Calculated properties

Crystal, Symmetry, Case, Theory, Remark, VBM depth below vacuum [eV]
MgZn2F6, P-31m, "(10-10) surface, 8.8 Å film", HSE06, -, 9.35
cubic CsKSiH6, #216, "(110)-oriented surface, film thickness 5.7 Å", PBEsol, -, 4.17
orthorhombic MgHg2SSe2, #36, "(010)-oriented surface, film thickness 3.6 Å", r2SCAN+D3(BJ)-ATM, -, 5.76
Mo2SSeTe2, Cm, "sheet, 1 layer", LDA, doubtful, 5.37
triclinic NbSe2Cl2, #2, "free-standing 2D crystal, 1L", HSE12, -, 6.11
triclinic PdSeI2, #2, "(110)-oriented surface, film thickness 10.7 Å", SCAN+rVV10, -, 5.94
orthorhombic gallium oxide (Ga2O3), #60, "(010)-oriented surface, film thickness 7.5 Å", LDA, -, 6.89
stannite-type Cu2HgSiTe4, -, "(100)-oriented surface, film thickness 6.1 Å", r2SCAN, -, 5.09
rhombohedral InTeS2, #166, "(11-20)-oriented surface, film thickness 3.8 Å", HSEsol, -, 5.77
rhombohedral AlP3, #166, "(10-11)-oriented surface, film thickness 10.2 Å", HSE06, -, 5.02
Cs4RhO4, C2/m, "(010) surface, 6.6 Å film", r2SCAN, -, 1.90
hexagonal V4AgGaC2, #187, "(11-20)-oriented surface, film thickness 5.8 Å", HSE12, -, 3.87
Cu2InAlTe4, I-42m, "(100) surface, 15.2 Å film", r2SCAN, -, 4.59
lead chloride (PbCl2), -, "(001)-oriented film, around 9 angstroms thick, outermost chlorine swapped out for fluorine", HSE06@PBE, -, 7.12
SrCO3, P21/m, "(010) surface, 7.6 Å film", HSE06, -, 7.04
orthorhombic ordered Mg0.5Zn0.5S, #62, "(010)-oriented surface, film thickness 5.5 Å", PBEsol, -, 5.62